According to BLYP, a neutral vanadium vacancy (Vac_V) in VTi3C2N2 (space group P4/mmm) (32-atom host supercell) has a density of states within about 0.4 eV of the Fermi energy of 0.405 states/eV per atom.
At the HSE level, ZrCo2Si2 (space group I4/mmm) shows a density of states within about 0.4 eV of the Fermi energy of 0.296 states/eV per atom.